- non-crystalline InGaZnO4, In atom (bonded to 6 O at 2.08 to 2.58 Å), melt-quench model no. 3, without defects: HSE06 on r2SCAN geometries (remark: such values missed their lab check, which had only other elements; a learned potential made the glass) quadrupole coupling C_Q of ¹¹⁵In 423 MHz